MgAgCuIn [F-43m, cubic]; r²SCAN; average volume per atom 17.2 A^3/atom
SrSiAs$_{2}$ [I-42d, tetragonal], (1 1 0) face, film thickness 5.0 Å; HSE; electron affinity (EA) 2.94 eV
Ag$_{2}$GeTe$_{3}$ [Cmc2$_{1}$, orthorhombic], (0 1 0) face, film thickness 3.8 Å; HSE; computed minimum direct band gap 1.996 eV
Sc6S2Se [C2/m]; SG4; D(E) averaged from about 0.4 eV below to about 0.4 eV above E$_{F}$ 0.995 states/eV per atom
BaAgInP$_{2}$ [C2/m, monoclinic], (1 1 0) face, film thickness 8.1 Å; r²SCAN+D4; specific surface energy 0.66 J m-2
InBiS, isolated sheet; GGA-PBEsol; ionization energy 4.70 eV
Cd$_{3}$ZnS$_{2}$Te$_{2}$ [Pm, monoclinic], point defect I$_{S}$ (next to 4 Cd), 1 of 8 replaced; HSE; computed largest energy gap near the Fermi level 1.268 eV; computed energy gap between occupied and unoccupied states 0.000 eV
LaAgCu$_{2}$F$_{8}$ [C2, monoclinic], point defect Au$_{Cu}$ (site 2 of 2), 1 of 4 replaced; GGA-PBEsol; per-atom volume change ΔV/V$_{0}$ 1.415 %
Zr$_{2}$AgIn [P4/mmm, tetragonal], point defect Pd$_{Ag}$, 1 of 8 replaced; GGA-PBEsol; D(E) averaged from about 0.4 eV below to about 0.4 eV above E$_{F}$ 0.774 states/eV per atom
CaCdV$_{2}$O$_{7}$ [C2, monoclinic]; GGA-PBEsol; polycrystalline transverse sound velocity 2.704 km s⁻¹; Debye temperature Θ$_{D}$ from the average sound velocity 373.3 K
AgCu2Al4 [I4mm], (100) surface, 5.5 Å film; WC (remark: doubtful: the cells may differ in a second way, such as a distortion that only some of them made, so their differences needn't come from the stated change); E$_{vac}$ − E$_{F}$ 3.90 eV
CoPS [Pmn21], neutral Co-on-S antisite, 24-atom cell, from the pure elements; AM05 (remark: doubtful: it includes the strain energy of another functional's geometry); formation energy 3.54 eV
ScZrNi2 [Fm-3m], (110) surface, 11.1 Å film; r²SCAN; mean nearest-neighbor separation 2.621 angstrom; height difference between the highest and lowest nuclei in the film 9.248 angstrom; shortest interatomic distance d$_{min}$ 2.538 angstrom
Ti$_{3}$Ir$_{2}$Si$_{3}$ [Cmcm, orthorhombic], point defect v$_{Si}^{0}$ (next to 2 Ir and 7 Ti), 48-atom supercell, referenced to the pure elements; r²SCAN; formation energy 3.80 eV
Al5P3Sb2 [Imm2]; GGA-PBEsol; bulk modulus B$_{0}$ 71 GPa
Fe$_{2}$Ni$_{7}$ [P-31m, trigonal], (0001) face, film thickness 18.1 Å; r²SCAN; D(E) averaged from about 0.2 eV below to about 0.2 eV above E$_{F}$ 0.852 states/eV per atom; spin polarization near E$_{F}$ -66.98 %; max. atomic spin moment m$_{s}$ 3.024 Bohr magnetons